Computed values

Ga5PAs4 (Cm), neutral As vacancy (site 1 of 4), 30-atom cell
functional: WC
remark: doubtful
total magnetization of the cell: 0.422 Bohr magnetons
maximum atom-resolved spin moment: 0.037 Bohr magnetons

Ga3AlN4 (P3m1), neutral Ga vacancy (site 2 of 3), 32-atom cell
functional: DFT-LDA
mean outward displacement of first-shell atoms from the defect site: 0.171 Å
largest displacement magnitude among host-lattice atoms: 0.174 Å

CoPtSi2 (P21), (001) surface, 9.4 Å film
functional: MACE-MPA-0 (machine-learned potential)
surface energy σ: 1.25 J/m²

Si₈GeCSn₆ (Amm2)
functional: DFT (PBEsol)
remark: doubtful: it includes the strain energy of another functional's geometry
formation enthalpy: 0.25 eV/atom